HCl-modified H:Si0.5Ge0.5(100)-(2×1) (0.8 added HCl/nm², originally one H per dimer atom), recoil ejection of SiH2 from the surface, SiH2 with 2 Si-Si bonds to the surface given 6.202 eV of translational energy straight out along the normal, its Si starting 1.84 Å under the highest atom, single run in a 1.22 nm² cell at 0 K by r2SCAN molecular dynamics -> normal translational energy of SiH2 at t = 8.61 fs 5.30 eV, normal translational energy of SiH2 at t = 18.56 fs 3.49 eV, normal translational energy of SiH2 at t = 29.89 fs 1.88 eV, normal translational energy of SiH2 at t = 48.21 fs 0.71 eV, normal translational energy of SiH2 at t = 79.01 fs 0.31 eV, normal translational energy of SiH2 at t = 114.21 fs 0.27 eV